Simulation summary

formula, space group, system, experiment, theory, remark, magnetic moment per atom [μB/atom]
MgVCo₄Ga₂, "P4/mmm, No. 123", -, -, GGA-PBEsol, -, 0.1
MnNi5Ga6, Immm, -, -, r²SCAN, not the ground state; doubtful: it relaxed to a cell whose proportions differ from the given one's by over 8%, 0.3
MnGa₂, "P4/mmm, No. 123", -, -, optB88-vdW, -, 0.5
Sm₂CrMoO₈, "I4̄m2, No. 119", uniaxial [001] strain of +1.5%, -, r²SCAN, -, 1.0
C₁₀H₂₄Cu₂N₄O₈, "P1̄, No. 2", at 2 GPa, -, HSE06+D3(BJ), not the ground state, 0.0
Cd₂CoHgTe₄, "Pmm2, No. 25", -, -, GGA-PBEsol, doubtful: it relaxed to a cell whose proportions differ from the given one's by over 8%, 0.0
Ce2Ir3PdSi4, P-4m2, at 7.5 GPa, -, HSE, -, 0.2
Pt₅PdCo₆, "Immm, No. 71", -, -, GGA-PBEsol, -, 1.1
RhCoNi2Cu2, Cm, -, -, r²SCAN, -, 0.7
Pb₂FeTaO₆ (lead iron tantalate), "P4/mmm, No. 123", under biaxial strain of -1.2% in the (110) plane, -, OFR2, not the ground state, 0.4
PtFeGe₂O₆, "Cmmm, No. 65", -, -, r²SCAN, -, 0.0
FeIr4Zn2Sn, P4/mmm, -, -, GGA-PBEsol, -, 0.5
Na₂NiPbO₄, "P2/m, No. 10", -, -, r²SCAN, -, 0.2
U₂IrC₂, "I4/mmm, No. 139", -, -, PBEsol+SOC, -, 0.2
RuCo4NiPt2, R-3m, -, -, r²SCAN, -, 1.4
Co₃Ni, "Pm3̄m, No. 221", at 8 GPa, -, optB86b-vdW+SOC, -, 1.3
D019 Fe₃Ge, "P6₃/mmc, No. 194", under biaxial strain of -1.2% in the (0001) plane, "unstrained Fe3Ge (Ni3Sn type (D019), P63/mmc): saturation moment per atom = 1.65 μB (extrapolated to 0 K)", LDA+SOC, -, 1.3
TiMnTe₄, "C2/m, No. 12", under biaxial strain of +1.6% in the (100) plane, -, HSE, -, 0.6
Rh4Co5Ni, P-6m2, -, -, MS-B86bl, -, 1.1
HoTeH, P-6m2, -, -, r²SCAN, not the ground state, 1.3
CoPtO₄, "I4₁md, No. 109", FM spin arrangement, -, r²SCAN, doubtful, 0.4
CrIn, "Fd3̄m, No. 227", -, -, r2SCAN+SOC, -, 0.0
BaMoCl₆, "R3̄, No. 148", -, -, PBEsol+SOC, -, 0.2
Ca₂MnCrF₁₀, "P1̄, No. 2", at 6 GPa, -, HSE03, -, 0.5
Fe₄GaAl₅, "P4/mmm, No. 123", FM spin arrangement, -, DFT-LDA, -, 0.1
Hf2CoIn, P4/mmm, spins ferromagnetic, -, DFT-LDA, -, 0.1
Co₃Pd, "P6̄m2, No. 187", -, -, WC, -, 1.3
ZrMnGe, "P6̄2m, No. 189", 120-degree spin ordering, -, DFT-LDA, doubtful: it relaxed to a cell whose proportions differ from the given one's by over 8%, 0.0
CrCu₂ZnN, "P4/mmm, No. 123", under biaxial strain of -4.5% in the (001) plane, -, DFT-LDA, -, 0.2
Co₃Pt₂PdNi₂, "Pmmm, No. 47", "+2.4% strain along [001], no Poisson relaxation", -, DFT-LDA, -, 1.0
VSSe, "Cm, No. 8", (010)-layered antiferromagnetic order, -, rev-vdW-DF2, -, 0.0
HgCoC₄N₄Se₄, "I4̄, No. 82", under biaxial strain of -0.8% in the (001) plane, -, r²SCAN, doubtful: it relaxed to a cell whose proportions differ from the given one's by over 8%, 0.2